Simulation summary

We ran ωB97M-V//ωB97X-D3(BJ) on the gas-phase reaction Ru(C2H5)Cp(CO)2 + Si(OH)(OSiH3)3 → RuCp(OH)(CO)2 + Si(OSiH3)3(CH2CH3) (second reactant: a molecular model of a lone silanol; surface modeled: silica) (remark: not checked against measurements) and found that its enthalpic barrier at 298 K from infinitely separated reactants along the singlet reaction path is 215.0 kJ mol⁻¹.